compound & symmetry & method & result \\
\hline
PtRaTeO$_6$ & P312 & r²SCAN & non-SOC r2SCAN band gap 2.59 eV \\
La2YPt4Ga3 & P-4m2 & r²SCAN & absorption cross section per unit volume of a small sphere in water from 400 to 700 nm 21 μm²/μm³; absorption cross section per unit volume of a small sphere in water from 700 to 1350 nm 7.0 μm²/μm³ \\